r2SCAN+rVV10 shifted to the HSE06 gap predicts that monoclinic YCe₂K₃S₆ (C2/m) has a photon energy at which the direct absorption coefficient reaches 1 μm⁻¹ of 3.00 eV, a calculated excess of the optical onset over the energy gap of 0.07 eV, a photon energy at which the direct absorption coefficient reaches 10 μm⁻¹ of 5.46 eV, an absorption coefficient at 589 nm from direct transitions of 0.00 per μm and an ideal solar conversion efficiency of a 0.5 micron thick PV cell without phonon-assisted absorption of 4.0 %.
r²SCAN predicts that Ti2Ni2Ga (P4/mbm) has an unscreened free-electron (Drude) plasma energy of 3.78 eV, a minimum unscreened plasma energy over polarizations of 2.31 eV, a lowest plasmon energy of 15.93 eV, a fraction of incident sunlight absorbed by an opaque specimen of 40 %, a visible light transmittance of a 10 nm film of 17 % and a bandwidth of hyperbolic dispersion of 0.00 eV.
HSE predicts that orthorhombic CrCuNa₂F₇ (Pnma) has a calculated band gap of 4.33 eV.
r2SCAN+rVV10 predicts that monoclinic FeMnTe₄ (P2/m) has a magnetic moment per atom of 0.90 μB/atom.